zinc-blende GaAs (F-43m), Cu on Ga's site next to Ga on As's site, in its lowest form at each charge | HSEsol (remark: the spin is unsure) | ε(-/0) − E$_{v}$ 0.43 eV | pressure coefficient of ε(0/-1) − E$_{V}$ -22 meV/GPa | pressure coefficient of the depth of the (0/-1) charge transition level below the conduction band edge 132 meV/GPa
ZrSiO4 (I41/amd), La on Zr's site | r2SCAN with HSE06 band edges + a polaron self-interaction correction (remark: less sure for a partly filled d or f shell; the host's gap may be too narrow; this method missed its lab check) | ε(-/0) − E$_{v}$ 0.79 eV | E$_{c}$ − ε(-/0) 5.66 eV
free-standing SnO monolayer with an O adatom | rev-vdW-DF2 (remark: the adatom has sunk in, nearly as a split interstitial; one charge is never the lowest in HSE06 (negative U); such values missed their lab check) | ε(-/0) − E$_{v}$ 2.21 eV | E$_{c}$ − ε(-/0) 0.83 eV | (0/-1) charge transition level relative to the vacuum level -3.37 eV
InGaZnO4 (P2/m), N on O's site next to Si on Ga's site, with its cations ordered, on the O site with 2 Ga + 2 Zn neighbours at a mean 2.03 Å, net spin 1 μB at charge +3 and 0 μB at charge +2 | HISS (remark: the pair isn't bound at some charges; this method missed its lab check) | ε(2+/3+) − E$_{v}$ 1.27 eV | E$_{c}$ − ε(2+/3+) 2.78 eV
additional titanium atom in an amorphous Si-rich SiN:H matrix with 13 atomic percent hydrogen, averaged over cells with only the lowest-energy site of each counted | DFT-r2SCAN (remark: not checked against measurements; the glass is a bond-switching model; the guest binds to a flaw of the glass in some cells; charge or spin leaves the guest in some cells; an electronic state is unsure; inside a band) | ε(3+/4+) − E$_{v}$ -1.17 eV
Zn$_{3}$MgSe$_{4}$ (P$\bar{4}$3m), phosphorus on the selenium site, alloy with an ordered atomic arrangement | DD-RSH-CAM (remark: this method missed its lab check) | ε(0/+) − E$_{v}$ 0.72 eV | E$_{c}$ − ε(0/+) 2.65 eV | ε(-/0) − E$_{v}$ 1.11 eV | E$_{c}$ − ε(-/0) 2.26 eV
Ta3N5 (Cmcm), Ba on Ta's site, on the 4c site with 6 N neighbours at a mean 2.08 Å | DFT-HSE06 | ε(3-/+) − E$_{v}$ 1.35 eV | E$_{c}$ − ε(3-/+) 0.92 eV
MgO (Fm-3m), Li on Mg's site next to Ti on Mg's site, in its lowest form at each charge | DFT-HSE06 (remark: not checked against measurements) | ε(-/0) − E$_{v}$ 5.40 eV | pressure coefficient of ε(0/-1) − E$_{V}$ 20 meV/GPa | pressure coefficient of the depth of the (0/-1) charge transition level below the conduction band edge 44 meV/GPa
HZO (Pc), lanthanum-vacancy pair (La$_{\mathrm{Zr}}$–V$_{\mathrm{O}}$), at an O site coordinated by 1 Hf and 2 Zr (mean distance 2.11 Å), magnetic moment 1 μB in charge state -2 and 0 μB in charge state -3 | DFT-HSE06 (remark: one charge is never the lowest (negative U)) | ε(3-/2-) − E$_{v}$ 5.18 eV | E$_{c}$ − ε(3-/2-) 0.44 eV
β-silicon nitride (P6$_{3}$/m), gadolinium on the silicon site | G0W0 from r2SCAN + r2SCAN relaxation energies (remark: the carriers may be the host's own; a charge may not be stable; an unsure finite-size correction; the host's gap may be too narrow; not converged with the cell's size; not checked against measurements; 4f levels left out) | ε(3-/-) − E$_{v}$ 6.17 eV
w-aluminum nitride, vacancy-vacancy pair (V$_{\mathrm{Al}}$–V$_{\mathrm{N}}$), total spin moment of 0 μB in the +2 charge state and 1 μB in the +1 charge state | DFT-HSE06 (remark: the spin is unsure; may be a broken-symmetry spin state) | ε(+/2+) − E$_{v}$ 1.19 eV | E$_{c}$ − ε(+/2+) 4.41 eV
carbon (Fd$\bar{3}$m), substitutional chlorine dopant, total spin moment of 2 μB in the -1 charge state and 1 μB in the -2 charge state | DD-r2SCAN | ε(2-/-) − E$_{v}$ 5.46 eV | E$_{c}$ − ε(2-/-) 0.13 eV
2H-molybdenum diselenide, manganese interstitial defect | r2SCAN+rVV10 with HSE06 band edges (remark: a lower state may be missing; less sure for a partly filled d or f shell) | ε(+/2+) − E$_{v}$ 0.94 eV | E$_{c}$ − ε(+/2+) 0.45 eV
zinc-blende GaSb (F-43m), Ni on Ga's site, net spin 2 μB at charge -1 and 1 μB at charge -2 | HISS (remark: this method missed its lab check) | ε(2-/-) − E$_{v}$ 0.65 eV | E$_{c}$ − ε(2-/-) 0.43 eV
cubic scandium oxide, cobalt interstitial defect | r2SCAN with HSE06 band edges (remark: a lower state may be missing; less sure for a partly filled d or f shell; a charge may not be stable; the host's gap may be too narrow) | ε(2-/-) − E$_{v}$ 5.44 eV | E$_{c}$ − ε(2-/-) 0.25 eV | ε(3-/2-) − E$_{v}$ 5.62 eV | E$_{c}$ − ε(3-/2-) 0.08 eV
CaF2 (Fm-3m), interstitial Cr | DD-RSH-CAM (remark: a lower state may be missing; less sure for a partly filled d or f shell; the host's gap may be too wide; this method missed its lab check) | ε(2+/3+) − E$_{v}$ 6.04 eV | E$_{c}$ − ε(2+/3+) 7.30 eV | ε(+/2+) − E$_{v}$ 9.18 eV | E$_{c}$ − ε(+/2+) 4.17 eV | ε(-/+) − E$_{v}$ 11.31 eV | E$_{c}$ − ε(-/+) 2.03 eV
silicon carbodiimide nitride (Aea2), molybdenum on the silicon site | DD-RSH-CAM (remark: less sure for a partly filled d or f shell) | ε(+/2+) − E$_{v}$ 1.35 eV | E$_{c}$ − ε(+/2+) 6.10 eV | ε(0/+) − E$_{v}$ 2.57 eV | E$_{c}$ − ε(0/+) 4.89 eV | ε(-/0) − E$_{v}$ 4.50 eV | E$_{c}$ − ε(-/0) 2.95 eV
polar orthorhombic hafnium oxide (Pca2$_{1}$), strontium-hydrogen pair (Sr$_{\mathrm{Hf}}$–H$_{\mathrm{i}}$), most stable configuration of each charge state | DD-r2SCAN (remark: not checked against measurements) | ε(3-/-) − E$_{v}$ 4.54 eV | pressure coefficient of ε(-1/-3) − E$_{V}$ 8 meV/GPa | pressure coefficient of the depth of the (-1/-3) charge transition level below the conduction band edge 3 meV/GPa
rutile MgF2 (P42/mnm), interstitial Au | r2SCAN with HSE06 band edges (remark: a lower state may be missing; spin-orbit coupling matters here, and is left out; less sure for a partly filled d or f shell; an unsure finite-size correction; the host's gap may be too narrow; the guest may have taken a host atom's site) | ε(+/2+) − E$_{v}$ 2.86 eV | E$_{c}$ − ε(+/2+) 6.61 eV
ferroelectric lithium tantalate (R3c), cerium on the lithium site | DD-RSH-CAM (remark: less sure for a partly filled d or f shell; not checked against measurements) | ε(2+/3+) − E$_{v}$ 3.74 eV | E$_{c}$ − ε(2+/3+) 2.80 eV | ε(+/2+) − E$_{v}$ 5.85 eV | E$_{c}$ − ε(+/2+) 0.69 eV
Al$_{3}$InP$_{4}$ (P$\bar{4}$3m), carbon on the aluminum site, alloy with an ordered atomic arrangement | r2SCAN with HSE06 band edges (remark: the host's gap may be too narrow; this method missed its lab check) | ε(0/+) − E$_{v}$ 1.48 eV | E$_{c}$ − ε(0/+) 0.93 eV | ε(-/0) − E$_{v}$ 1.83 eV | E$_{c}$ − ε(-/0) 0.57 eV
excess Co atom in non-crystalline TiSi$_{2}$O$_{6}$, averaged over cells with only the lowest-energy site of each counted | HSE06 on r2SCAN geometries (remark: not checked against measurements; a learned potential made the glass; charge or spin leaves the guest in some cells) | ε(+/2+) − E$_{v}$ 3.34 eV
boron nitride (F$\bar{4}$3m), magnesium on the boron site, total spin moment of 2 μB in the +1 charge state and 1 μB in the 0 charge state | DD-r2SCAN | ε(0/+) − E$_{v}$ 0.32 eV | E$_{c}$ − ε(0/+) 6.35 eV
4H-silicon carbide, pair made of aluminum on the silicon site and vanadium on the silicon site, most stable configuration of each charge state | DD-r2SCAN (remark: not checked against measurements) | ε(-/0) − E$_{v}$ 1.70 eV | pressure coefficient of ε(0/-1) − E$_{V}$ 14 meV/GPa | pressure coefficient of the depth of the (0/-1) charge transition level below the conduction band edge -11 meV/GPa